First-principles data

According to PBEsol + dilute-defect thermodynamics, Al on Zr's site in ZrAl in Cmcm (remark: not checked against measurements) has a low-temperature effective formation energy at exact stoichiometry of 1.14 eV.
At the RPBE + dilute-defect thermodynamics level, interstitial hafnium (Hfᵢ) in orthorhombic HfAl in Cmcm, No. 63 (with one aluminum atom dislodged from its original site) (remark: not checked against measurements; may depend on the cell's size) shows a low-temperature effective formation energy at exact stoichiometry of 3.78 eV.
According to PBEsol + dilute-defect thermodynamics, a molybdenum-on-aluminum antisite (Mo_Al) in monoclinic Al₈Mo₃ in C2/m, No. 12 (Al at 4i, first-shell neighbor Al at d = 2.65 Å, monoclinic angle 101°) (remark: not checked against measurements) has a low-temperature effective formation energy at exact stoichiometry of 2.66 eV.
According to r²SCAN + dilute-defect thermodynamics, Sc vacancy in Al3Sc in Pm-3m (remark: not checked against measurements) has a low-temperature effective formation energy at exact stoichiometry of 1.24 eV.
At the RPBE + dilute-defect thermodynamics level, a vacancy on the tungsten sublattice (V_W) in tetragonal W₅Si₃ in I4/mcm, No. 140 (W on Wyckoff site 16k) (remark: not checked against measurements) shows a low-temperature effective formation energy at exact stoichiometry of 1.19 eV.
At the r²SCAN + dilute-defect thermodynamics level, a vacancy on the silicon sublattice (V_Si) in tetragonal Mo₅Si₃ in I4/mcm, No. 140 (silicon site, Wyckoff 4a) (remark: not checked against measurements) shows a low-temperature effective formation energy at exact stoichiometry of 1.56 eV.
According to r²SCAN + dilute-defect thermodynamics, a vacancy on the aluminum sublattice (V_Al) in monoclinic CuAl in C2/m, No. 12 (2d Wyckoff site of Al, cell setting with β = 125°) (remark: not checked against measurements) has a low-temperature effective formation energy at exact stoichiometry of 1.05 eV.
At the RPBE + dilute-defect thermodynamics level, interstitial Al in PtAl in P213 (remark: not checked against measurements; a host atom left its site as it relaxed; may not be converged with the cell's size) shows a low-temperature effective formation energy at exact stoichiometry of 4.31 eV.